formula, symmetry, system, method, remark, substitution energy [eV]
trigonal SnSi₅, P3m1, "In incorporated on the Sn sublattice, 1 in 4", r²SCAN+rVV10, doubtful: it includes the strain energy of another functional's geometry, 0.27
monoclinic ordered Ge₀.₃₁₂₅Si₀.₆₈₇₅, Pm, "Sb incorporated on the Ge sublattice (site 3 of 5), 1 in 10", SevenNet-l3i5 (machine-learned potential), -, 0.81
alpha-Si3N4, P31c, "C substituting for N (site 4 of 4), 1 in 16", DFT-LDA, doubtful, 4.66
trigonal Pt₃Se₄Te₂, P3m1, "As incorporated on the Te sublattice (site 1 of 2), 1 in 8", PET-OMat-S (machine-learned potential), doubtful: it includes the strain energy of another functional's geometry, 0.19
Ta, Im-3m, "Nb substituting for Ta, 1 in 32", DFT (PBE), -, -0.02
tetragonal AuSrSi₃, I4mm, "Al incorporated on the Si sublattice (5-fold site), 1 in 15", r2SCAN meta-GGA, -, -0.13
monoclinic MgGe₂O₅, Pc, "P incorporated on the O sublattice (site 2 of 10), 1 in 20", PBE+D3, doubtful: it includes the strain energy of another functional's geometry, 4.19
monoclinic ordered Ge₂.₅Si₂.₅C, Pm, "Ga incorporated on the Ge sublattice (site 2 of 5), 1 in 20", PET-OMat-S (machine-learned potential), -, 0.37
tetragonal ordered Cd₀.₅Hg₀.₅S, P4̄m2, "Zn incorporated on the Cd sublattice, 1 in 8", DFT-LDA, -, -0.37
NaBiTi2O6, C2/m, "N substituting for O (3-fold site), 1 in 18", r2SCAN meta-GGA, doubtful: it includes the strain energy of another functional's geometry, 5.07
chalcopyrite AlCuTe₂, -, "Si incorporated on the Al sublattice, 1 in 8", SevenNet-l3i5 (machine-learned potential), -, 1.44
trigonal ordered AlTe₀.₂₅Se₀.₅S₀.₂₅, P3m1, "Bi incorporated on the Se sublattice (site 2 of 2), 1 in 8", SCAN, doubtful: it includes the strain energy of another functional's geometry, 3.19